W on Ga's site with added H near the interface of amorphous Al2O3 on β-Ga2O3(-201), 2.3 Å into the β-Ga2O3 from interface 1; HSE06 hybrid DFT (remark: one site in one model; the passivant doesn't stay bonded at the defect; its depth differs with its charge; this method missed its lab check); isotropic HFCC (183W) of the atom with the largest spin population, charge state +3: -113.6 MHz
Se vacancy with one O atom added, near the a-Al2O3/ML-WSe2 interface, 1.6 Å into the monolayer WSe2 from interface 1; HSE06+D3(BJ) (remark: one site in one model; this method missed its lab check); isotropic HFCC (183W) of the atom with the largest spin population, charge state -3: 29.3 MHz